DFT results

Calculations on La3AcO4Cl4 (Pmm2) with DFT (r2SCAN) yield an electron mass (along a) of 0.68 m_e, an electron mass (along b) of 0.68 m_e and an electron mass (along c) of 1.2 m_e.
With r2SCAN+rVV10, we obtain for Rb2SrCd2S4 (C2/m) a hole mass (along c) of 0.53 m_e, a hole mass (along b) of 3.6 m_e and a hole mass (normal to the bc plane) of 12 m_e.